First-principles data

rev-vdW-DF2 predicts that the band of the Si-O stretch of O bonded to In and Si (one mode per cell) at the reacting site after the step In-O-H* + HfCl4 → In-O-HfCl3* + HCl (earlier: InMe3 binds at O-H and loses Me as CH4, then H2O replaces the grafted group's Me with OH, releasing CH4 (twice)) on α-cristobalite SiO2(101) with 4.9 single silanols per nm² (1.6 nm² cell) (remark: the product may have lower forms) has a mean length of the stretching bonds of 1.604 Å.